* 4H-CSi, silicon-on-carbon antisite complexed with oxygen in an interstitial position (Si_{C}–O_{i}), quasi-cubic C site, spin moment 1 μB in charge state +1 and 0 μB in charge state 0: HISS (remark: one charge is never the lowest (negative U); such values missed their lab check) vertical luminescence energy for conduction-band electron capture, initial defect charge +1 1.37 eV, optical ionization energy (vertical) for electron detrapping from charge 0 3.10 eV, vertical PL energy, valence band hole captured by the defect at q = 0 0.58 eV, optical ionization energy (vertical) for hole detrapping from charge +1 2.31 eV